## YCBr [#12]
r²SCAN+rVV10 results
volume: 21.4 Å³/atom

## CaPtGa5 [P4/mmm]
r2SCAN results
volume: 18.5 Å³/atom

## Bi14Te13Se8 [#148], (0001) slab
r²SCAN+rVV10 results
surface energy: 0.15 J/m2

## orthorhombic magnesium tin nitride, neutral nitrogen vacancy, N-rich
r²SCAN+rVV10 results
formation energy: 2.02 eV

## Cu2GeSe2S [#9]
r2SCAN results
formation energy: -0.34 eV/atom

## In2TeSe2 [#109]
r²SCAN+rVV10 results
density: 5.05 g/cm³
energy above competing phases: 9 meV/atom
cohesive energy: 3.22 eV/atom

## C4S6 [#14]
HSE06 results
theoretical least direct gap: 2.35 eV

## Hg4BeSe5 [#82]
r²SCAN+rVV10 results
formation energy: -0.36 eV/atom

## RbLaMo2O8 [#126], niobium dopant on a molybdenum site
the study of a defect (r²SCAN, along one configuration coordinate) results
defect's Huang-Rhys factor: 21.0
room-temperature width of the acceptor's emission band: 0.642 eV

## Pd7SnSb2 [I4/mmm], (001) surface
r2SCAN results
surface energy: 0.94 J/m2

## Zr2Cu2Ga3 [#63]
r2SCAN results
shear modulus: 77 GPa
Young's modulus: 192 GPa

## anti-CdCl2-type cesium oxide [#166]
r²SCAN+rVV10 results
formation energy: -1.20 eV/atom
experiment: formation enthalpy -346 kJ/mol (hexagonal, 298 K)

## Ba2Ag3In [#8], (31-2) slab
r2SCAN results
surface energy: 0.53 J/m2

## ordered Mg0.5Cd0.5Se [#115], neutral cadmium vacancy
r2SCAN results
change of the net moment by a vacancy: 0.00 μB

## Cd3O2S [#9]
HSE06 with spin-orbit coupling results
excess of the least direct gap over the band gap by HSE06 with spin-orbit coupling: 0.00 eV
narrowing of HSE06's band gap by spin-orbit coupling: 0.00 eV

## PdAu2Se [Cmcm], face: (0 0 1)
r2SCAN results
remark: on (001)
potential of zero charge in r2SCAN: 0.48 V
double layer's capacitance in r2SCAN: 12.5 μF/cm²

## BaCuScS3 [#63], (130) slab
r²SCAN+rVV10 results
ionization potential: 4.06 eV

## CuHg2AlTe4 [#31]
HSE06 results
theoretical least direct gap: 1.01 eV
theoretical band gap with spin-orbit coupling: 0.77 eV

## Pt6CuSn [#225], (110) slab
r2SCAN results
surface energy: 1.71 J/m2

## Pd5Te7 [#12]
r2SCAN results
volume: 24.4 Å³/atom

## Hf2Mn12P7 [#174]
r2SCAN results
shear modulus: 90 GPa
Young's modulus: 208 GPa

## BaGa [R-3m]
vdW-DF-cx results
theoretical band gap: 0.00 eV

## ZrSiTe [P4/nmm]
r2SCAN results
theoretical band gap: 0.00 eV

## Cu2BeSnTe4 [#7]
r²SCAN+rVV10 results
shear modulus: 28 GPa
Young's modulus: 71 GPa